1. 4H-SiC(1-100) with an overlayer of SiO2, Si atom (bonded to 3 C at 1.87 to 1.99 Å; 1.9 Å from the defect's centre; 1.8 Å into the 4H-SiC from the interface) at a C vacancy (charge 0; 3.7 Å into the 4H-SiC from the interface) in a stack: r2SCAN ΔSCF on HSE06 geometries (remark: atoms' shifts narrowly missed their lab check; one small model of the interface; the frozen core made Si's shifts 12% too large in test molecules) ΔEB(Si 2p) relative to the same atom in the defect-free system -0.65 eV
2. nitrided SiO2 film on the Si(001) substrate, Si atom (bonded to 1 F at 1.61 Å and 3 Si at 2.33 to 2.37 Å; bonded to the added F; 0.6 Å into the Si from the interface) at a Si dangling bond (backed by three Si, a model of the Pb1 centre) with added F (charge 0; at the interface) in a stack: r2SCAN ΔSCF on HSE06 geometries (remark: atoms' shifts narrowly missed their lab check; one small model of the interface; the frozen core made Si's shifts 12% too large in test molecules) binding-energy shift of the Si 2p photoemission line from its mean position in the defect-free Si interior 1.17 eV